crystal & symmetry & functional & volume per atom [Å^3/atom] \\
\hline
KMnFeCl6 & P312 & r²SCAN+U+rVV10 & 26.4 \\